Calculated properties

P at the Ir Σ3 (111)[1-10] symmetric tilt GB (fcc), one segregated atom for every 0.77 nm² of boundary / r2SCAN meta-GGA (remark: this method missed its lab check) / segregation energy at the most stable site, relative to a substitutional site in bulk Ir (negative = favorable segregation): -0.18 eV